Simulation summary

## monoclinic K2H2S [C2/c]
LDA results
heat of formation: -0.79 eV atom⁻¹